DFT results

Formula	System	Theory	Remark	Result
amorphous SiO2 with 4.1 OH per nm², carrying the product of O-H* + Mo(cht)(CO)3 → O-Mo(CO)3(cht·H)*	H2 adsorbed, 1.45 nm² cell	HSE06-D3(BJ)//r2SCAN+rVV10	not checked against measurements; one patch of a glass that a learned potential made; the slab has a lower form	E_ads of the molecule (negative = bound) -0.17 eV
gaseous GaI3	name: gallium triiodide	r2SCAN-D4//ωB97X-D3(BJ)	not checked against measurements; probably a little low, as the bonds to iodine come out too short	VEA 1.04 eV; VDE (anion) 3.04 eV
rutile TiO₂ with 2 Ti replaced by Sc and 1 oxygen vacancy in a supercell of 8 formula units	lowest arrangement found, (110) film clamped to the lattice of IrO2, space group Imm2, the ideal rutile cell's axes a ≤ b	GGA-PBEsol	not checked against measurements; for one orientation of the dopants; undoped rutile TiO2 comes out much too soft; includes local shifts around the defects	mean polar off-centring of titanium along the a axis 0.074 Å; average polar displacement of Ti along b 0.074 Å; average polar displacement of Ti along c 0.000 Å; polarization P from ionic displacements and formal charges 12.5 μC/cm2
amorphous In-Ga oxide (In:Ga = 3:1)	O atom (bonded to 4 In; 3.30 Å from the defect) at an O vacancy holding two H (charge +2; as one H on metal and a hydroxyl; the missing O was bonded to 2 In and 2 Ga; nearest metals Ga at 2.0 Å, In at 2.2 Å, Ga at 2.2 Å, In at 2.7 Å and Ga at 3.4 Å)	r²SCAN	such values missed their lab check; a learned potential made the glass	nuclear quadrupole coupling constant C_Q of ¹⁷O 1.88 MHz; EFG tensor asymmetry 0.72
the reaction N2H4* → 2 NH2* on Ir(211)	-	RPBE//rev-vdW-DF2	not checked against measurements	ΔrE for separately adsorbed species -2.45 eV
rutile TiO₂ with 1 Ti replaced by Er and 1 by Ta in a supercell of 8 formula units	lowest arrangement found, stress-free, space group Cm, the ideal rutile cell's axes a ≤ b	GGA-PBEsol	not checked against measurements	unit cell parameter a 4.692 Å; cell parameter along the b axis 4.692 Å; c 3.020 Å; V_cell/Z 33.22 Å³; largest absolute difference between a cell angle and 90° 1.8 °
aqueous Ge-H bond hydrolysis in GeH₂(GeH₃)-H (a Ge model cluster)	3 further explicit waters, in pure water, direct path with no adduct	ωB97M-V/SMD//B3LYP-D4	this method missed its lab check; the change with temperature is unreliable; ωB97M-V's barriers for Ge and SiGe are far above those from measured etch rates	ΔG‡ at 80 °C (maximum rise in G from the reactants or any prior minimum) 198.5 kJ/mol; log10 of the Eyring rate constant per bond (s⁻¹) in pure water at 80 °C -16.5; ΔG‡ at 160 °C (maximum rise in G from the reactants or any prior minimum) 211.9 kJ/mol; log10 of the Eyring rate constant per bond (s⁻¹) in pure water at 160 °C -12.6
monolayer of MoS2, then modified (added O: 0.7 per nm²)	recoil ejection of SO from the surface, kick along the outward normal to the group SO as a whole, which has 3 S-Mo bonds to the surface and whose S lies 1.47 Å below the highest atom, 1.40 nm² cell at 0 K	r²SCAN	not checked against measurements	frozen-geometry removal energy E_rem of neutral SO 3.63 eV